Simulation summary

Calculations on W4B4Se11S [P-3m1] with r²SCAN+rVV10 with the gap of HSE06, with independent particles yield a max. principal RI (λ = 1550 nm) of 3.38.
Calculations on GaSiSe [R-3m] with r²SCAN+rVV10 with the gap of HSE06, with independent particles yield a max. principal RI (λ = 1550 nm) of 2.94.
With r²SCAN with the gap of HSE06, with independent particles, we obtain for BeB2 [F-43m] a max. principal RI (λ = 1550 nm) of 3.60.
Calculations on magnesium heptaboride [Imma] with r²SCAN with the gap of HSE06, with independent particles yield a max. principal RI (λ = 1550 nm) of 2.98.
With r²SCAN+rVV10 with the gap of HSE06, with independent particles, we obtain for copper(I) azide [I4₁/amd] a max. principal RI (λ = 1550 nm) of 3.29.
Calculations on W₂Si₃As₃Se₄ [P-6] with r²SCAN+rVV10 with the gap of HSE06, with independent particles yield a max. principal RI (λ = 1550 nm) of 3.42.
With r²SCAN+rVV10 with the gap of HSE06, with independent particles, we obtain for ordered In₂Te₃.₅Se₁.₅ [Pm] a max. principal RI (λ = 1550 nm) of 3.80.
With r²SCAN+rVV10 with the gap of HSE06, with independent particles, we obtain for Zn₃CdSb₂Te₃ [P222₁] a max. principal RI (λ = 1550 nm) of 3.13.
With r²SCAN with the gap of HSE06, with independent particles, we obtain for CdCuAgSiSe₄ [I-4] a max. principal RI (λ = 1550 nm) of 2.72.
With r²SCAN+rVV10 with the gap of HSE06, with independent particles, we obtain for Mo₄Ga₃Se₁₀S [P3] a max. principal RI (λ = 1550 nm) of 3.46.
With r²SCAN+rVV10 with the gap of HSE06, with independent particles, we obtain for Mo₃WGa₃Se₁₁ [P321] a max. principal RI (λ = 1550 nm) of 3.42.
With r²SCAN+rVV10 with the gap of HSE06, with independent particles, we obtain for Mo₃HgSe₆ [P-3m1] a max. principal RI (λ = 1550 nm) of 4.34.
Calculations on SnGe7B24 [Cm] with r²SCAN with the gap of HSE06, with independent particles yield a max. principal RI (λ = 1550 nm) of 3.37.
With r²SCAN+rVV10 with the gap of HSE06, with independent particles, we obtain for In₂Te₃Se₂ [Cm] a max. principal RI (λ = 1550 nm) of 3.57.
With r²SCAN+rVV10 with the gap of HSE06, with independent particles, we obtain for W₄As₂Se₁₁ [P3] a max. principal RI (λ = 1550 nm) of 3.33.
With r²SCAN with the gap of HSE06, with independent particles, we obtain for BeOsSi [Fdd2] a max. principal RI (λ = 1550 nm) of 4.24.
With r²SCAN with the gap of HSE06, with independent particles, we obtain for GeMoN₂S [P3m1] a max. principal RI (λ = 1550 nm) of 3.15.
Calculations on Re₈Hg₃Se₁₆ [P-1] with r²SCAN+rVV10 with the gap of HSE06, with independent particles yield a max. principal RI (λ = 1550 nm) of 3.86.
With r²SCAN with the gap of HSE06, with independent particles, we obtain for BeB₂C₂ [Pmmn] a max. principal RI (λ = 1550 nm) of 2.90.
With r²SCAN+rVV10 with the gap of HSE06, with independent particles, we obtain for TlAsSe₂ [Cc] a max. principal RI (λ = 1550 nm) of 3.60.
Calculations on B3 aluminum antimonide with r²SCAN with the gap of HSE06, with independent particles yield a max. principal RI (λ = 1550 nm) of 3.17.